MnCoRhGa intermetallic (F-43m) was studied in r²SCAN + SOC, where its magnetic anisotropy constant equals -0.64 MJ/m³ and its magnetic anisotropy energy equals -0.10 meV per magnetic atom. Within r²SCAN + SOC, FeRh9Zn2 intermetallic (P4/mmm) is found to have a magnetic anisotropy constant of 0.018 MJ/m³ and a magnetic anisotropy energy of 0.018 meV per magnetic atom. Within r²SCAN + SOC, Fe5Al (C2/m) is found to have a magnetic anisotropy constant of 0.17 MJ/m³, a magnetic anisotropy energy of 0.016 meV per magnetic atom, a magnetic anisotropy field of 0.22 T, a magnetic hardness parameter of 0.23 and a bound on the energy product of 311 kJ/m³. Within r²SCAN + SOC, CoRu3Al4 intermetallic (I4/mmm) is found to have a magnetic anisotropy constant of 0.060 MJ/m³ and a magnetic anisotropy energy of 0.038 meV per magnetic atom. Within r²SCAN + SOC, Ta2FeCo3 intermetallic (R-3m) is found to have a magnetic anisotropy constant of -4.27 MJ/m³ and a magnetic anisotropy energy of -0.52 meV per magnetic atom. ScCo6Ge4 (P-6m2) was studied in r²SCAN + SOC, where its magnetic anisotropy constant equals 0.18 MJ/m³ and its magnetic anisotropy energy equals 0.026 meV per magnetic atom. Ti5MnCo4 intermetallic (P4/mmm) was studied in r²SCAN + SOC, where its magnetic anisotropy constant equals -0.017 MJ/m³ and its magnetic anisotropy energy equals -0.0034 meV per magnetic atom. chromium aluminum carbide (Cr2AlC) (R-3m) was studied in r²SCAN + SOC, where its magnetic anisotropy constant equals -0.15 MJ/m³ and its magnetic anisotropy energy equals -0.023 meV per magnetic atom. LaCo6Sn4 intermetallic (P-6m2) was studied in r²SCAN + SOC, where its magnetic anisotropy constant equals 0.45 MJ/m³, its magnetic anisotropy energy equals 0.091 meV per magnetic atom, its magnetic anisotropy field equals 2.1 T, its magnetic hardness parameter equals 1.39 and its bound on the energy product equals 58 kJ/m³. CrPd9Zn2 intermetallic (P4/mmm) was studied in r²SCAN + SOC, where its magnetic anisotropy constant equals -0.25 MJ/m³ and its magnetic anisotropy energy equals -0.27 meV per magnetic atom. Within r²SCAN + SOC, Co2NiAl (I-4m2) is found to have a magnetic anisotropy constant of 1.22 MJ/m³, a magnetic anisotropy energy of 0.12 meV per magnetic atom, a magnetic anisotropy field of 3.1 T, a magnetic hardness parameter of 1.26 and a bound on the energy product of 193 kJ/m³. cesium rhodium fluoride (CsRhF6) (R-3) was studied in r²SCAN + SOC, where its magnetic anisotropy constant equals 1.35 MJ/m³ and its magnetic anisotropy energy equals 1.2 meV per magnetic atom. Co3Ni7 intermetallic (Amm2) was studied in r²SCAN + SOC, where its magnetic anisotropy constant equals 0.089 MJ/m³, its magnetic anisotropy energy equals 0.0059 meV per magnetic atom, its magnetic anisotropy field equals 0.19 T, its magnetic hardness parameter equals 0.28 and its bound on the energy product equals 150 kJ/m³. Within r²SCAN + SOC, vanadium ruthenium silicide (V3Ru3Si2) (R3m) is found to have a magnetic anisotropy constant of 0.11 MJ/m³ and a magnetic anisotropy energy of 0.070 meV per magnetic atom. LaFe3Al9 intermetallic (C2/m) was studied in r²SCAN + SOC, where its magnetic anisotropy constant equals 0.017 MJ/m³, its magnetic anisotropy energy equals 0.0073 meV per magnetic atom, its magnetic anisotropy field equals 0.15 T, its magnetic hardness parameter equals 0.50 and its bound on the energy product equals 17 kJ/m³. WNiRh6 intermetallic (C2/m) was studied in r²SCAN + SOC, where its magnetic anisotropy constant equals 0.23 MJ/m³ and its magnetic anisotropy energy equals 0.16 meV per magnetic atom.